Simulation summary

Compound; Case; Theory; Remark; Stable charge state q for E_F anywhere in the GaN band gap [e]
missing O atom near the interface of a HfO₂ film on GaN(0001); HfO₂/GaN interface #1 (Ga-polar, (0001)), 3.3 Å on the amorphous HfO₂ side, bonded to 4 Hf; HSE06; "one site in one model; shallow levels aren't counted; the defect moves or rebonds away from this site; a lower structure may be missing"; 2